Calculated properties

Sb2O2S [P2_1/m, #11] / r2SCAN+rVV10 / electrons per atom (filled shells, Sb 5s): 1.6 / band centre from the valence band top (filled shells, Sb 5s): -6.84 eV / electrons per atom (filled shells, Sb 5p): 1.8 / band centre from the valence band top (filled shells, Sb 5p): -3.27 eV / electrons per atom (filled shells, O 2p): 5.0 / band centre from the valence band top (filled shells, O 2p): -3.33 eV
BaCe2NiS5 [I4/mcm, #140] / r²SCAN / electrons per atom (filled shells, Ba 5p): 6.0 / band centre from the valence band top (filled shells, Ba 5p): -13.27 eV / electrons per atom (filled shells, Ce 5d): 1.8 / electrons per atom (filled shells, Ce 4f): 1.2 / band centre from the valence band top (filled shells, Ce 4f): -0.36 eV / electrons per atom (filled shells, Ni 3d): 8.5
B2 neptunium monotelluride / r2SCAN+rVV10 / electrons per atom (filled shells, Np 6d): 2.3 / electrons per atom (filled shells, Np 5f): 4.2 / band centre from the Fermi level (filled shells, Np 5f): -1.28 eV / electrons per atom (filled shells, Te 5s): 1.6 / band centre from the Fermi level (filled shells, Te 5s): -12.06 eV / electrons per atom (filled shells, Te 5p): 4.2
K5TlF6 [C2/m] / r²SCAN / electrons per atom (filled shells, K 3p): 6.0 / band centre from the valence band top (filled shells, K 3p): -11.17 eV / electrons per atom (filled shells, Tl 6s): 1.8 / band centre from the valence band top (filled shells, Tl 6s): -2.49 eV / electrons per atom (filled shells, Tl 6p): 0.5 / band centre from the valence band top (filled shells, Tl 6p): -2.18 eV
AgSbO(SeO3)2 [Cmcm, #63] / r2SCAN+rVV10 / electrons per atom (filled shells, Ag 4d): 9.9 / band centre from the valence band top (filled shells, Ag 4d): -1.42 eV / electrons per atom (filled shells, Sb 5s): 0.7 / band centre from the valence band top (filled shells, Sb 5s): -10.15 eV / electrons per atom (filled shells, Sb 5p): 1.0 / band centre from the valence band top (filled shells, Sb 5p): -6.58 eV
C7H9N3O [P21/c] / r2SCAN+rVV10 / electrons per atom (filled shells, C 2p): 2.7 / band centre from the valence band top (filled shells, C 2p): -5.43 eV / electrons per atom (filled shells, H 1s): 0.6 / band centre from the valence band top (filled shells, H 1s): -7.10 eV / electrons per atom (filled shells, O 2p): 4.7 / band centre from the valence band top (filled shells, O 2p): -3.63 eV
Zr3Co2PtAl3 [P-62m, #189] / r²SCAN / electrons per atom (filled shells, Al 3p): 2.4 / band centre from the Fermi level (filled shells, Al 3p): -2.94 eV
V2Mn2Ga [I4mm, #107] / r²SCAN / electrons per atom (filled shells, Ga 4p): 2.6 / band centre from the Fermi level (filled shells, Ga 4p): -3.40 eV
Ba8Pd2PtAu [P2/m, #10] / r²SCAN / electrons per atom (filled shells, Au 5d): 9.8 / band centre from the Fermi level (filled shells, Au 5d): -4.90 eV
HfNiCuAl [F-43m, #216] / r²SCAN / electrons per atom (filled shells, Al 3p): 2.7 / band centre from the Fermi level (filled shells, Al 3p): -3.30 eV
C22H24CuN14O6 [P-1, #2] / r2SCAN+rVV10 / electrons per atom (filled shells, N 2p): 3.3 / band centre from the valence band top (filled shells, N 2p): -4.64 eV / electrons per atom (filled shells, H 1s): 0.6 / band centre from the valence band top (filled shells, H 1s): -6.08 eV
ScMg3Cu4 [P4/mmm, #123] / r²SCAN / electrons per atom (filled shells, Sc 3d): 2.1 / band centre from the Fermi level (filled shells, Sc 3d): -1.97 eV / electrons per atom (filled shells, Cu 3d): 9.8 / band centre from the Fermi level (filled shells, Cu 3d): -3.21 eV
FeRh5Cu2 [I4/mmm, #139] / r²SCAN / electrons per atom (filled shells, Fe 3d): 6.4 / band centre from the Fermi level (filled shells, Fe 3d): -3.62 eV / electrons per atom (filled shells, Rh 4d): 8.3 / band centre from the Fermi level (filled shells, Rh 4d): -2.75 eV / electrons per atom (filled shells, Cu 3d): 9.7 / band centre from the Fermi level (filled shells, Cu 3d): -2.69 eV
C14H4S12 [P-1, #2] / r2SCAN+rVV10 / electrons per atom (filled shells, C 2p): 3.0 / electrons per atom (filled shells, H 1s): 0.6 / band centre from the valence band top (filled shells, H 1s): -8.11 eV / electrons per atom (filled shells, S 3p): 3.9 / band centre from the valence band top (filled shells, S 3p): -5.35 eV
BaPdAuGaSn [P4/nmm, #129] / r²SCAN / electrons per atom (filled shells, Ga 4s): 1.4 / band centre from the Fermi level (filled shells, Ga 4s): -6.50 eV / electrons per atom (filled shells, Ga 4p): 2.3 / band centre from the Fermi level (filled shells, Ga 4p): -2.61 eV / electrons per atom (filled shells, Sn 5s): 1.6 / band centre from the Fermi level (filled shells, Sn 5s): -7.06 eV
LiEuBi [Pnma, #62] / r2SCAN+rVV10 / electrons per atom (filled shells, Eu 5d): 1.5 / electrons per atom (filled shells, Eu 4f): 6.9 / band centre from the Fermi level (filled shells, Eu 4f): -0.34 eV / electrons per atom (filled shells, Bi 6s): 1.6 / band centre from the Fermi level (filled shells, Bi 6s): -10.93 eV / electrons per atom (filled shells, Bi 6p): 4.1
LaNi2SnGe [P4/nmm, #129] / r²SCAN / electrons per atom (filled shells, Sn 5s): 1.3 / band centre from the Fermi level (filled shells, Sn 5s): -7.89 eV / electrons per atom (filled shells, Sn 5p): 2.8 / band centre from the Fermi level (filled shells, Sn 5p): -3.46 eV / electrons per atom (filled shells, Ge 4s): 1.4 / band centre from the Fermi level (filled shells, Ge 4s): -8.93 eV
skutterudite CeOs4As12 / r²SCAN / electrons per atom (filled shells, Ce 5d): 2.1 / electrons per atom (filled shells, Ce 4f): 1.3 / band centre from the Fermi level (filled shells, Ce 4f): -0.72 eV / electrons per atom (filled shells, Os 5d): 7.1 / band centre from the Fermi level (filled shells, Os 5d): -2.43 eV / electrons per atom (filled shells, As 4s): 1.6
TiW3 [P4/mmm, #123] / r²SCAN / electrons per atom (filled shells, Ti 3d): 2.9 / band centre from the Fermi level (filled shells, Ti 3d): -1.53 eV / electrons per atom (filled shells, W 5d): 5.0 / band centre from the Fermi level (filled shells, W 5d): -2.31 eV
Cs2BeSnTe4 [Fddd, #70] / r2SCAN+rVV10 / electrons per atom (filled shells, Cs 5p): 6.0 / band centre from the valence band top (filled shells, Cs 5p): -8.52 eV / electrons per atom (filled shells, Sn 5s): 1.3 / band centre from the valence band top (filled shells, Sn 5s): -7.72 eV / electrons per atom (filled shells, Sn 5p): 2.3 / electrons per atom (filled shells, Te 5s): 1.7
Cs3P2 [C2/c, #15] / r2SCAN+rVV10 / electrons per atom (filled shells, Cs 5p): 5.9 / band centre from the Fermi level (filled shells, Cs 5p): -10.16 eV / electrons per atom (filled shells, P 3p): 4.2 / band centre from the Fermi level (filled shells, P 3p): -2.20 eV
La8GaBi5 [I-4] / r2SCAN+rVV10 / electrons per atom (filled shells, La 5d): 2.1 / band centre from the Fermi level (filled shells, La 5d): -1.91 eV / electrons per atom (filled shells, La 4f): 0.1 / band centre from the Fermi level (filled shells, La 4f): -1.49 eV / electrons per atom (filled shells, Ga 4s): 1.2 / band centre from the Fermi level (filled shells, Ga 4s): -5.65 eV
HfRhPtIn [I-4m2] / r²SCAN / electrons per atom (filled shells, In 5s): 1.1 / band centre from the Fermi level (filled shells, In 5s): -7.12 eV / electrons per atom (filled shells, In 5p): 2.4 / band centre from the Fermi level (filled shells, In 5p): -3.96 eV
Ba3SrGa [C2/m, #12] / r²SCAN / electrons per atom (filled shells, Ba 5p): 6.0 / band centre from the Fermi level (filled shells, Ba 5p): -14.53 eV / electrons per atom (filled shells, Ga 4s): 1.7 / band centre from the Fermi level (filled shells, Ga 4s): -5.41 eV / electrons per atom (filled shells, Ga 4p): 3.6 / band centre from the Fermi level (filled shells, Ga 4p): -0.70 eV
SrV2(PO4)2·2H2O [C2/m, #12] / r2SCAN+U / electrons per atom (filled shells, V 3d): 3.5 / band centre from the valence band top (filled shells, V 3d): -1.00 eV / electrons per atom (filled shells, H 1s): 0.4 / band centre from the valence band top (filled shells, H 1s): -10.46 eV / electrons per atom (filled shells, P 3p): 1.1 / band centre from the valence band top (filled shells, P 3p): -7.62 eV
Y6RhSb2 [P-62m, #189] / r2SCAN+rVV10 / electrons per atom (filled shells, Sb 5p): 3.8 / band centre from the Fermi level (filled shells, Sb 5p): -3.19 eV
BaCaFeF7 [P2_1/c, #14] / r2SCAN+U / electrons per atom (filled shells, Ba 5p): 6.0 / band centre from the valence band top (filled shells, Ba 5p): -8.76 eV / electrons per atom (filled shells, Fe 3d): 5.5 / band centre from the valence band top (filled shells, Fe 3d): -5.00 eV / electrons per atom (filled shells, F 2p): 5.8 / band centre from the valence band top (filled shells, F 2p): -1.87 eV
La2Ni3AuSi4 [P-4m2, #115] / r²SCAN / electrons per atom (filled shells, Au 5d): 9.5 / band centre from the Fermi level (filled shells, Au 5d): -5.70 eV / electrons per atom (filled shells, Si 3p): 3.0 / band centre from the Fermi level (filled shells, Si 3p): -3.29 eV
La2RhPd3Sn4 [P-4m2, #115] / r²SCAN / electrons per atom (filled shells, La 5d): 2.0 / band centre from the Fermi level (filled shells, La 5d): -2.24 eV / electrons per atom (filled shells, La 4f): 0.2 / band centre from the Fermi level (filled shells, La 4f): -1.71 eV / electrons per atom (filled shells, Rh 4d): 8.5 / band centre from the Fermi level (filled shells, Rh 4d): -2.25 eV
CH6GeI3N3 [P2_1/c, #14] / r2SCAN+rVV10 / electrons per atom (filled shells, N 2p): 4.0 / band centre from the valence band top (filled shells, N 2p): -6.43 eV / electrons per atom (filled shells, H 1s): 0.4 / band centre from the valence band top (filled shells, H 1s): -8.57 eV / electrons per atom (filled shells, I 5p): 5.3 / band centre from the valence band top (filled shells, I 5p): -1.78 eV
Y6SbO12 [R-3, #148] / r²SCAN / electrons per atom (filled shells, O 2p): 4.9 / band centre from the Fermi level (filled shells, O 2p): -1.73 eV
CsKAu2Te2 [P-3m1] / r2SCAN+rVV10 / electrons per atom (filled shells, Te 5s): 1.8 / band centre from the Fermi level (filled shells, Te 5s): -11.82 eV / electrons per atom (filled shells, Te 5p): 4.8 / band centre from the Fermi level (filled shells, Te 5p): -3.11 eV